Computed values

crystal	space group	case	functional	density of states within about 0.2 eV of the Fermi level [states/eV per atom]
Zr4PtGa	P4/mcc	(101) surface, 4.2 Å film	r²SCAN	1.054
(001)-oriented Ti4CSb2 surface	I4/mmm	slab thickness = 14.0 Å	r2SCAN+SOC	0.894